Calculated properties

DFT (LDA) gives Au₄SrAs₂ (gold strontium arsenide) in R3̄m, rhombohedral a volume per atom of 19.5 Å^3/atom.
PET-MAD-S 1.6 (machine-learned potential) gives PtCuAl₂ intermetallic in Cmme, orthorhombic (remark: without LO-TO splitting) a maximum zone-center phonon frequency (no LO-TO splitting) of 406 cm⁻¹.
DFT-r2SCAN predicts that MgCoGe (magnesium cobalt germanide) in P4/nmm, tetragonal has a volume per atom of 15.2 Å^3/atom.
DFT-PBEsol gives BN in F-43m (+1% biaxial strain in the (111) plane) a lowest ω_opt(Γ) (< 0 if imaginary) of 1013 cm⁻¹, an average κL at 300 K of 778.5 W/(m K), a κL perpendicular to c at 300 K of 768.0 W/(m K), a lattice thermal conductivity κL along c at 300 K of 799.7 W/(m K) and an isotopically pure lattice thermal conductivity κ_pure at 300 K, averaged over x, y and z of 1634 W/(m K). In experiments on unstrained BN (cubic, F-43m), the thermal conductivity is 760 W/(m K) (300 K). In experiments on unstrained BN (zinc blende, F-43m), the thermal conductivity is 7.4 W/(cm K), or 740 W/(m K) (300 K, highest experimentally achieved). In experiments on unstrained BN (zincblende, F-43m), the thermal conductivity is 7.4 W/(cm K).
SOGGA gives ErSeF in P4/nmm, tetragonal (lattice parameters set to ErSF values) a mean density of states in a window of roughly ±0.2 eV centred on EF of 2.182 states/eV per atom, a spin polarization around the Fermi energy of -90.77 % and a maximum site-projected spin moment of 2.681 μB.
SCAN+rVV10 gives ditungsten boride in I4/mcm, tetragonal (uniaxial strain ∥ [100]: +1.5%) a mean density of states in a window of roughly ±0.2 eV centred on EF of 0.532 states/eV per atom, an E(ε) − E(0) of 3.462 meV per atom and a σ (uniaxial, tension positive) of 6.285 GPa.
DFT-r2SCAN predicts that Ga₂AlSb₃ (gallium aluminum antimonide) in I4̄m2, tetragonal (uniaxial strain ∥ [100]: +3.6%) has a c-axis lattice parameter of 18.11 Å, a density of 4.965 g/cm³, a mean nearest-neighbor separation of 2.666 Å, a shortest Sb–X distance (X in the first shell) of 2.660 Å, a maximum distance from Sb to its first-shell neighbors of 2.702 Å and a ⟨ε⊥⟩ of -0.846 %.
PET-OMat-S (machine-learned potential) predicts that Sc₂InAl₂N₅ (scandium indium aluminum nitride) in C2/m, monoclinic (+2% biaxial strain parallel to (001)) has an E(ε) − E(0) of 9.553 meV per atom and an average in-plane stress (tensile positive) of 6.875 GPa.